Computed values

According to r2SCAN meta-GGA, Cu_i at the As-terminated core of the 90° Shockley partial in Al1 As1 (F4̄3m) (Burgers vector 1/6⟨112⟩, line along ⟨110⟩, glide plane (111), core structure: glide set, with the double-period reconstruction, one defect per 16.1 Å of line) has a shortest interatomic distance to Cu at the core in charge state -1 of 2.30 angstrom, a Loewdin partial charge of the copper atom at the dislocation core, for overall defect charge -1 of 0.77 e, a separation between the most favourable binding site and the centre of the dislocation core in charge state -1 of 0.9 angstrom and a percentage excess in Voronoi volume, in the pristine core, at its preferred site in charge state -1 of 1.7 %.
According to r2SCAN meta-GGA, Cu interstitial at the In core of the perfect 60° dislocation in In1 P1 (F4̄3m) (Burgers vector 1/2⟨110⟩, line along ⟨110⟩, glide plane (111), core structure: glide set, with a 5/7 ring and a single period, one defect per 16.7 Å of line) has a shortest interatomic distance to Cu at the core in charge state +1 of 2.19 angstrom, a Loewdin partial charge of the copper atom at the dislocation core, for overall defect charge +1 of 0.72 e, a separation between the most favourable binding site and the centre of the dislocation core in charge state +1 of 3.3 angstrom and a percentage excess in Voronoi volume, in the pristine core, at its preferred site in charge state +1 of 10.1 %.